Simulation summary

crystal; symmetry; system; method; remark; result
ordered TiS0.5Se0.5Te; R3m, No. 160; -; HSE06; doubtful: it includes the strain energy of another functional's geometry; E_form -1.00 eV/atom
Al2GaSbAs2; P1, No. 1; -; LDA; -; conduction-band effective mass 0.09 m_0
TaPt; Pmma, No. 51; uniaxial strain ∥ [001]: +1%; MACE-MPA-0 (machine-learned potential); without LO-TO splitting; top zone-centre optical mode 141 cm⁻¹
K2SbO3F; I4mm, No. 107; -; HISS; -; calculated E_gap 3.80 eV